Na₂AlGaF₈ (space group #38) by r²SCAN => volume 12 Å³/atom
ordered AlSb₀.₅P₀.₅ (space group #8) by MACE-MPA-0+D3(BJ) (machine-learned potential) => volume 24 Å³/atom